Computed values

formula, space group, method, mean electron mass [electron masses]
Zr2At3Cl3, Amm2, r²SCAN+rVV10, 1.90
HgAu2Se2, C2/m, r²SCAN+rVV10, 0.43
HgH2S, C2/m, r²SCAN+rVV10, 0.29
K₃ReH₆, #225, r²SCAN, 4.70
Ca₂AlTaO₆, #87, r²SCAN, 1.30
Na3AgBr4, Pm-3m, r²SCAN+rVV10, 0.29
Tm₄O₄(BO₃)Cl, #14, r²SCAN, 4.40
C2H7BF4N4O, P21/c, r²SCAN+rVV10, 25.00
Rb2BaPaS4, P2/m, r²SCAN+rVV10, 3.30
Ni₆PdO₈, #225, r²SCAN+U, 0.97
SrZrBr6, C2/m, r²SCAN+rVV10, 2.00
Ra₂MgPuO₆, #225, r²SCAN, 35.00
Ba2PdBr6, P21/c, r²SCAN+rVV10, 9.90
RbKH2, R-3m, r²SCAN, 0.52
Ca5(PO4)3F, P63/m, r²SCAN, 0.55
RbKHgBr₄, #11, r²SCAN+rVV10, 0.55